Simulation summary

ωB97M-V//ωB97X-D3(BJ) gives the gas-phase electron-impact dissociative ionization e + Ga(NCO)3 → Ga(NCO)2⁺ + NCO + 2e (remark: not checked against measurements) a thermochemical threshold energy at 0 K of 12.18 eV.

ωB97M-V//ωB97X-D3(BJ) gives the electron-impact fragmentation of SFBr gas into the cation SBr⁺ and the atomic anion F⁻ (remark: not checked against measurements) a thermochemical threshold energy at 0 K of 9.55 eV.